Calculated properties

MgAlO(PO4) (P21/c), at 600 K; r2SCAN; a-axis phonon thermal conductivity κ_ph 4.1 W/mK; lattice thermal conductivity κ_l in the b direction 4.2 W/mK; LTC along the c-axis 3.9 W/mK
La2SnS5 (Pbam), at 600 kelvin; r2SCAN; lattice contribution to the thermal conductivity 1.2 W/mK; isotopically pure lattice thermal conductivity 1.2 W/mK; lattice thermal conductivity at a crystallite size of 100 nm 1.0 W/mK; thermal diffusivity due to phonons 0.65 mm²/s; volumetric heat capacity at constant volume 1.78 MJ/(m³ K); heat-capacity-weighted mean anharmonic linewidth relative to frequency (%) 5.3
Sr9Cu2Zn4O14 (C2/m), at 300 kelvin; r2SCAN; lattice contribution to the thermal conductivity 3.3 W/mK; isotopically pure lattice thermal conductivity 3.4 W/mK; lattice thermal conductivity at a crystallite size of 100 nm 2.4 W/mK; thermal diffusivity due to phonons 1.4 mm²/s; volumetric heat capacity at constant volume 2.31 MJ/(m³ K); heat-capacity-weighted mean anharmonic linewidth relative to frequency (%) 2.7
Co(SO4)F (P-1), at 300 kelvin; r2SCAN+U; a-axis phonon thermal conductivity κ_ph 2.9 W/mK; lattice thermal conductivity κ_l in the b direction 3.2 W/mK; LTC along the c-axis 3.8 W/mK